First-principles data

* a-InGaZnO4 at a low density of 5.24 g/cm³, O atom (bonded to 2 In and 1 Ga; 2.94 Å from the defect) at interstitial H (charge -1; as a hydroxyl; nearest metals Zn at 2.7 Å, In at 2.7 Å, Ga at 3.0 Å, Ga at 3.1 Å and In at 3.2 Å): r²SCAN (remark: such values missed their lab check; a learned potential made the glass; metals trap two of the electrons, and in HSE06 such forms are almost never as stable as charge +1; includes a lasting rearrangement of the glass) quadrupole coupling C_Q of ¹⁷O 5.19 MHz, field-gradient asymmetry η 0.82